DFT results

| Crystal | Symmetry | System | Method | Remark | Result |
|---|---|---|---|---|---|
| gaseous GaHI | - | name: hydridoiodogallium | ωB97M-V//ωB97X-D3(BJ) | - | change in cation energy upon geometry optimization from the neutral structure -1.05 eV; energy of the optimised anion relative to the vertically formed anion -0.64 eV |
| Si3N4/Al0.25Ga0.75N structure with polar interfaces | - | N atom (bonded to 3 Si at 1.69 to 1.83 Å; 2.6 Å from the defect's centre; 5.1 Å into the amorphous Si3N4 from the interface at the metal face (0001) of Al0.25Ga0.75N) at an N dangling bond (backed by two Si) (charge 0; spin moment 1 μB; 3.3 Å into the amorphous Si3N4 from the interface at the metal face (0001) of Al0.25Ga0.75N) in a stack | HSE06 ΔSCF | atoms' shifts narrowly missed their lab check; one small model of the interface; the mean of any spin-split line | N 1s binding energy shift with respect to the same atom without the defect -0.04 eV |
| N occupying the oxygen site in amorphous 2:1:1 In-Ga-Zn oxide | - | O site with Zn–O = 1.98 Å and In–O = 2.07, 2.15, 2.28 Å before defect formation | HISS | a learned potential made the glass; not checked against measurements, and a related check on crystals missed; a single hole may be bound too weakly; one site in one model | effective electron correlation energy (U) -0.94 eV |
| a free-standing (001) film of 3 cation layers cut from polar orthorhombic (Pca21) ZrO2 | - | polar axis c, with 2 H2O taken up on each face and 1 × (H⁺ taken off on the positive face and H⁺ added on the negative face) per 27 Å² cell | r²SCAN+rVV10 | not checked against measurements | surface energy (mean of both faces, relative to the crystal and free H2O at 0 K) -0.19 J m-2; energy with respect to the bulk monoclinic (P21/c) phase and isolated H2O at 0 K -72.4 meV per cation; total energy of the corresponding bulk phase relative to the bulk m-phase (P21/c) 34.8 meV per cation |
| the gas-phase ion-pair formation e⁻ + GeMe3(NC4H8) → GeMe2(NC4H8)⁺ + CH3⁻ + e⁻ | - | ligand: pyrrolidino | ωB97M-V//ωB97X-D3(BJ) | not checked against measurements | thermodynamic threshold energy at 0 K 8.82 eV |
| the gas-phase dissociation ZnH(OiPr) → Zn(OiPr) + H | - | - | ωB97M-V//ωB97X-D3(BJ) | not checked against measurements | BDE at 0 K 3.47 eV |
| La5Pb3As | P63/mcm | r2SCAN structure | PBEsol + Boltzmann transport with a constant relaxation time | the same calculation in r2SCAN missed its lab check on Hall coefficients for a constant mean free path; its Fermi surface is small, so slight doping could change this greatly; the mean Hall coefficient's sign depends on the scattering that is assumed | normal Hall coefficient at 295 K (low field along a, negative for n-type conduction) 46.2 ×10⁻¹⁰ m³/C; 295 K low-field ordinary Hall coefficient (B along c, electrons negative, holes positive) -284 ×10⁻¹⁰ m³/C; orientation-averaged normal Hall coefficient at 295 K (low field, negative for n-type conduction) -63.8 ×10⁻¹⁰ m³/C |
| Ag | Fm-3m | vanadium (V, which isn't a vacancy) on Ag's site | r2SCAN meta-GGA | the same calculation in PBEsol missed its lab check | V_rel -0.8 Å³; biaxial strain coefficient of the formation energy, (111) plane, tensile strain positive 6 meV/%; dE_f/dε (uniaxial stress ∥ [100], tensile ε > 0) 1 meV/% |
| perovskite SrTiO3 | - | (111) film clamped to the lattice of SrNbO3, space group Cc, pseudocubic axes a ≤ b ≤ c | r²SCAN+rVV10 | not checked against measurements; the cell is polar, so this may be a frozen ferroelectric's response; omits the quantum motion that keeps real SrTiO3 non-polar | ionic polarisation (point-charge model, formal valences) 26.1 μC/cm2 |
| F occupying the oxygen site in amorphous 3:1:2 In-Ga-Zn oxide | - | O site whose first shell was In at 2.10, 2.18, 2.21 and 2.27 Å, electron chemical potential at the CBM, atomic chemical potentials set by ½F2 and ½O2 | HISS | a learned potential made the glass; not checked against measurements; one site in one model; includes a lasting rearrangement of the glass | charged-state formation energy (q = -1) 1.63 eV |
| gaseous [(LiI)2]⁺ | - | doublet, rearranged, cation of: lithium iodide dimer | ωB97X-D3(BJ) | - | Li–Li separation 3.729 Å; shortest Li–I distance 2.614 Å |
| SiF3–OSi(OH)2F + H3O⁺(aq) (Si–O acid hydrolysis, SiO2 cluster model) | - | explicit solvation by 3 further H2O, 1 mol dm⁻³ etchant, by an associative mechanism | ωB97M-V/SMD//B3LYP-D4 | this method missed its lab check; probably too high, as the hydronium must stay beside the bond | Eel(INT3, adduct) − Eel(separated reactants) -21.1 kJ/mol; electronic energy of the fourth transition state (Si–O bond breaking) with respect to the isolated reactants -7.8 kJ/mol; E_elec(PC) rel. to isolated reactants -22.9 kJ/mol |
| amorphous In-Ga-Zn oxide (In:Ga:Zn = 4:2:3) | - | O atom (bonded to 2 In and 1 Ga; 2.87 Å from the defect) at an O vacancy holding one H (charge +1; as H on metal; the missing O was bonded to 3 In; nearest metals In at 2.0 Å, In at 2.2 Å, In at 2.2 Å, Ga at 3.0 Å and Zn at 3.1 Å) | r2SCAN meta-GGA | not checked against measurements; a learned potential made the glass; without the cell's charged background, about 0.2 eV higher per unit of positive charge; with the core hole its sign may differ | initial-state O 1s core-level shift (CLS) from the mean O binding energy in the defect-free film -0.32 eV; initial-state chemical shift of the O 1s XPS binding energy from the same atom's defect-free value 0.08 eV |
| amorphous InGaZnO4 with 6.9 OH groups/nm² | - | C atom (in C8H25N4Zr; bonded to 3 H and N; one of 8 alike) of reacted Zr(NMe2)4 (turned into C8H25N4Zr (with H from the slab, on Ga and O)), θ = 0.86 nm⁻² | PBEsol ΔSCF on r²SCAN+rVV10 geometries | not checked against measurements; one small patch, and a learned potential made the glass; the surface is metastable, as it has a lower form; other products may be lower | ΔEb(C 1s) vs. gas-phase Zr[N(CH3)2]4 (C bonded to 3 H and N) -0.67 eV |
| single W adatom on Ru(0001) with In in a quarter of its top layer | - | - | transition-state theory on PBEsol | not checked against measurements; the added element's arrangement is assumed; the prefactor is assumed, and may be tenfold off | rate per path of the adatom exchange mechanism with a surface-layer atom at 25 °C 8.9e-31 s⁻¹; rate per path of the adatom exchange mechanism with a surface-layer atom at 100 °C 3.2e-22 s⁻¹; rate per path of the adatom exchange mechanism with a surface-layer atom at 250 °C 1.8e-12 s⁻¹; rate per path of the adatom exchange mechanism with a surface-layer atom at 400 °C 4.4e-07 s⁻¹ |
| rearranged, otherwise clean β-Ga2O3(010) slab with HCl adsorbed at an areal density of 10.2 nm⁻² | - | removal of one surface atom as GaCl3(g), 1.37 nm² surface cell | RPBE//r²SCAN+rVV10 | not checked against measurements; a rebuilt layer, which a real surface needn't reach; an upper bound | energy required for removal at the least strongly held site found, any ligands being taken from the surface 0.09 eV |
| Ta2V3Si | No. 194 | at the r2SCAN equilibrium geometry | DFT (PBEsol) | - | ρ₀λ product along a (constant mean free path approximation) 13.8 ×10⁻¹⁶ Ω m²; ρ₀λ product along c (constant mean free path approximation) 9.11 ×10⁻¹⁶ Ω m²; ρ0λ from the directionally averaged conductivity in the constant-mean-free-path approximation 11.8 ×10⁻¹⁶ Ω m² |
| isolated Cr⁰–Mn⁰ atom pair | - | lowest-energy state found, with respect to the isolated atoms | scalar-relativistic Hartree-Fock | not checked against measurements | V(r = 1.1 Å) 40.86 eV; V(r = 1.2 Å) 27.96 eV; V(r = 1.3 Å) 20.20 eV; V(r = 1.4 Å) 14.72 eV; V(r = 1.5 Å) 10.89 eV; V(r = 1.6 Å) 8.126 eV |
| N-adsorbed RuAl(110) (θ = 16.0 N/nm², initially adsorbate-free surface) | - | reaction N(g) → N(surface), 1.00 nm² surface cell | rev-vdW-DF2//r²SCAN+rVV10 | r2SCAN+rVV10 missed its lab check; a rebuilt layer, which a real surface needn't reach; r2SCAN+rVV10's magnetism here may be an artefact | mean reaction energy between zero coverage and this coverage -5.61 eV |
| β-Si3N4 | P63/m | Mg on Si's site next to a vacancy of N, on the N site with 3 Si neighbours at a mean 1.73 Å, net spin 0 μB at charge -1 and 1 μB at charge -2 | DD-r²SCAN | such barriers missed their lab check, and real ones can be far lower | Marcus barrier for electron capture in charge state -1 0.29 eV |
| Cu (111), bare | - | reaction [C2H5O]* + HfCl4 → Cl* + [C2H5O]HfCl3 at a full inhibitor layer of ethanol (bound by EtOH → C2H5O* + ½ H2; 4.7 per nm²), 1.48 nm² supercell | r²SCAN+rVV10 | not checked against measurements | ΔE, separated reactants → adsorbed products -1.65 eV; E(separated products) − E(separated reactants) -0.91 eV |
| H-atom loss on electron ionization of gaseous HNO (products: NO⁺ + H + 2 e⁻) | - | - | PBE0-D3(BJ)//ωB97X-D3(BJ) | not checked against measurements | thermodynamic threshold energy at 0 K 11.44 eV |
| polar orthorhombic ZrO2 (space group Pca2_1) with 12.5% of the cations replaced by Y and 12.5% by Nb | - | cell and ions relaxed to zero stress, single Zr24Y4Nb4O64 SQS cell | DFT (PBEsol) | not checked against measurements | unit-cell edge length a 5.268 Å; lattice parameter b 5.064 Å; c-axis lattice parameter 5.090 Å |
| MgAu2Ga | No. 194 | monocrystalline, zero surface specularity, mean over crystallographic orientations | PBEsol + a Boltzmann size-effect model | not checked against measurements; its bulk resistivity comes from a calculation that missed its lab check | film resistivity ρ at t = 5 nm, T = 295 K 26.1 micro-ohm cm; film resistivity ρ at t = 10 nm, T = 295 K 18.7 micro-ohm cm; film resistivity ρ at t = 20 nm, T = 295 K 14.6 micro-ohm cm; film resistivity ρ at t = 50 nm, T = 295 K 12.1 micro-ohm cm |